First-principles data

[r²SCAN+rVV10] SrCa8As6 (R-3): average frequency weighted by the Sr partial VDOS = 106 cm^-1, average frequency weighted by the Ca partial VDOS = 170 cm^-1, average frequency weighted by the As partial VDOS = 131 cm^-1